* amorphous In-Ga-Zn oxide (In:Ga:Zn = 10:1:1), O atom (bonded to 1 In and 3 Zn; 3.78 Å from the defect) at interstitial H (charge +1; as a hydroxyl; nearest metals In at 2.6 Å, Ga at 2.7 Å, In at 2.7 Å, In at 3.3 Å and In at 3.4 Å): r2SCAN (remark: not checked against measurements; a learned potential made the glass; includes a lasting rearrangement of the glass; without the cell's charged background, about 0.2 eV higher per unit of positive charge; with the core hole its sign may differ) initial-state O 1s binding-energy shift (relative to its element's mean in the defect-free film) -0.19 eV, initial-state O 1s binding-energy shift (relative to the same atom without the defect) -0.08 eV
* Ge(100)-(2×1), with one SH and one H on each dimer, and every SH on the same side of the row, band of the S-H stretch of weakly hydrogen-bonded SH bonded to Ge (mixed with the S-H stretch of SH bonded to Ge; one mode per cell) at the reacting site before the step S-H* + Hf(NMe2)4 → S-Hf(NMe2)3* + HNMe2, 1.3 nm² cell: PBEsol mean length of the stretching bonds 1.363 Å